First-principles data

| compound | symmetry | case | theory | remark | defect formation energy [eV] |
|---|---|---|---|---|---|
| Ca₂Pt₄AuSn₃ | No. 115 | neutral V_Pt (site 1 of 3), 30-atom cell, from the pure elements | MS-B86bl | doubtful: it includes the strain energy of another functional's geometry | 1.43 |
| CrGeO4 | I41md | neutral Ge-on-Cr antisite, 36-atom cell, from the pure elements | DFT-PBEsol | - | 0.70 |
| In7GaTe8 | C2 | neutral In vacancy (site 4 of 5), 32-atom cell, from the pure elements | DFT-PBEsol | doubtful | 0.39 |
| HfPd₆In | No. 123 | neutral Pd_Hf, 32-atom cell, from the pure elements | DFT-PBEsol | - | 4.25 |
| Na₂CdSiSe₄ | No. 121 | neutral Seᵢ, 32-atom cell, from the pure elements | DFT-HSE06 | doubtful: it includes the strain energy of another functional's geometry | 1.39 |
| Ga5AlN5As | P3 | neutral Ga vacancy (site 3 of 3), 36-atom cell, from the pure elements | DFT-HSE06 | doubtful: it includes the strain energy of another functional's geometry | 7.37 |
| Cu₉Al₄ | No. 215 | neutral V_Cu (site 4 of 6), 52-atom cell, Al-rich | r2SCAN+D4 | doubtful | 0.59 |
| Mg₉In₂Sn | No. 123 | neutral Nᵢ, 24-atom cell, from the pure elements | r2SCAN+D3(BJ) | doubtful | -2.15 |
| Sr9In3O2 | P-3m1 | neutral In vacancy (site 1 of 2), 28-atom cell, from the pure elements | DFT-PBEsol | - | 1.87 |
| MgYSc₂O | No. 123 | neutral Scᵢ, 30-atom cell, from the pure elements | DFT (LDA) | doubtful: it includes the strain energy of another functional's geometry | 2.94 |
| Pb4SSeTe2 | P2/m | neutral Se-on-S antisite, 32-atom cell, from the pure elements | DFT-PBEsol | - | -0.04 |
| Cr₄NiGaS₈ | No. 216 | neutral Ni_Cr, 28-atom cell, from the pure elements | optPBE-vdW | doubtful: it includes the strain energy of another functional's geometry | 1.04 |